Simulation summary

monoclinic HfO2 (P21/c), Co on Hf's site, net spin 3 μB at charge +2 and 2 μB at charge +1, in a metastable form at charge +1; HSE (remark: the same atoms are lower as another defect; the spin is unsure); mass-weighted displacement ΔQ between the charge states (+2/+1) 3.41 amu^½ Å; largest displacement of an atom between the charge states (+2/+1) 0.18 Å